First-principles data

| Compound | Case | Method | Remark | Electron transfer to the electrode from the defect (QTAIM/Bader), number of electrons | Atoms-in-molecules (AIM) net charge on the chlorine atom [e] |
|---|---|---|---|---|---|
| Cl replacing O in amorphous HfO$_{2}$ between ruthenium (0001) electrodes | in the a-HfO$_{2}$ dielectric, 8.6 Å from the terminating plane of the electrode at interface 1, first shell of 3 Hf, density per area 10.5×10¹³ cm⁻² | LAK | one site in one model | 0.42 | -0.75 |